Q: What does PBEsol give for ZrNbCN [#99] (4/4 superlattice)?
A: The formation energy is -1.19 eV/atom.